Calculated properties

[MS2] GeHg2O5Sn (space group #156): density of states within about 0.2 eV of the Fermi level = 0.149 states/eV per atom
[GGA-PBEsol] B2 CoFe (space group #221): density of states within about 0.2 eV of the Fermi level = 0.739 states/eV per atom, mean Fermi velocity = 3.873 10⁵ m/s, spin polarisation near the Fermi level = -58.12 %, largest spin moment on one atom = 2.763 μB, energy relative to the Pmm2 structure = -47.84 meV/atom [expt.: ordered moment 2.8 μB (for Fe, ordered alloy, approximate, neutron diffraction and magnetization)]
[PBE+D3(BJ)] CuSn3O4 (space group Pmm2), on the lattice of CdSn3O4: density of states within about 0.2 eV of the Fermi level = 0.269 states/eV per atom
[r²SCAN+rVV10] niobium selenide NbSe2 (space group #194): density of states within about 0.2 eV of the Fermi level = 0.884 states/eV per atom